crystal & case & functional & remark & result \\
\hline
isolated slab with 6 metal-atom layers built from bulk ferroelectric Pca21 Hf$_{0.5}$Zr$_{0.5}$O$_{2}$ in the (001) orientation & polar axis c, Hf and Zr in alternate planes, at -1.5% biaxial strain, with 1 × (OH⁻ added on the positive face and H⁺ added on the negative face) per 26 Å² cell & PBEsol on r2SCAN+rVV10 geometries & not checked against measurements; rough, as the bare film leaves this phase & energy change from the bare film (per pair of charges put on the faces, taking up H2O, negative if favorable) -0.567 eV \\
isolated slab with 6 metal-atom layers built from bulk ferroelectric Pca21 ZrO$_{2}$ in the (001) orientation & polar axis c, with 1 × (O replaced by N on the positive face and O replaced by F on the negative face) per 27 Å² cell & r2SCAN on r2SCAN+rVV10 geometries & not checked against measurements; rough, as the bare film leaves this phase & energy change from the bare film (per pair of charges put on the faces, taking up HF and NH3 and giving off H2O, negative if favorable) 1.965 eV \\
a free-standing (001) film of 6 cation layers cut from polar orthorhombic (Pca21) HfO2 & polar axis c, with 1 × (O replaced by 2 F) on each face per 26 Å² cell, faces named by its polarization as cut & r2SCAN+rVV10 & not checked against measurements; the film left that phase as it relaxed, and what it became depends on the search; rough, as the bare film leaves this phase & energy change from the bare film (per O replaced by 2 F, taking up HF and giving off H2O, negative if favorable) -2.674 eV \\